Relaxed structures from a DFT study of the gas-phase reaction MoOCl4 + Si(OCH3)(OSiH3)3 → Mo(OSi(OSiH3)3)(CH3O)Cl4; second reactant: a molecular model of a methoxy group, surface modeled: silica

They can include metastable forms and fragments. Learned potentials proposed many of the starting structures.

A free molecule (1 C, 4 Cl, 12 H, 1 Mo, 5 O and 4 Si atoms, singlet), relaxed in ωB97X-D3(BJ):
27
pbc="F F F"
Mo 1.757 0.542 -0.348
C 3.884 -1.228 0.939
H 3.463 -1.292 1.954
H 4.97 -1.066 0.974
H 3.641 -2.141 0.371
O 3.297 -0.133 0.279
Cl 1.495 -1.543 -1.337
Cl 0.909 -0.196 1.74
Cl 2.542 1.358 -2.32
Cl 2.073 2.619 0.536
O 0.009 0.811 -0.722
Si -1.579 0.343 -0.473
O -2.156 1.162 0.774
Si -1.861 1.865 2.234
H -2.998 2.776 2.509
H -1.792 0.827 3.289
H -0.599 2.638 2.181
O -1.63 -1.242 -0.253
Si -1.529 -2.439 0.874
H -1.845 -1.899 2.219
H -2.53 -3.47 0.506
H -0.176 -3.038 0.861
O -2.34 0.753 -1.829
Si -1.852 0.954 -3.395
H -3.049 0.824 -4.258
H -0.851 -0.084 -3.745
H -1.252 2.3 -3.558
